Simulation summary

Ba3SrCd2Sb4 in Cm by SevenNet-0 (machine-learned potential) → bulk modulus 31 GPa